Calculated properties

At the LAK on r²SCAN geometries level, an In atom (bonded to 5 O; 3.46 Å from the defect) at an O vacancy (charge +2; the missing O was bonded to 2 Ga and 1 Zn; nearest metals Ga at 2.3 Å, Zn at 2.4 Å, Ga at 2.4 Å, Ga at 3.1 Å and In at 3.5 Å) in amorphous form of InGaZnO4 (remark: such values missed their lab check, which had only other elements; a learned potential made the glass) shows a ¹¹⁵In C_Q of 154 MHz.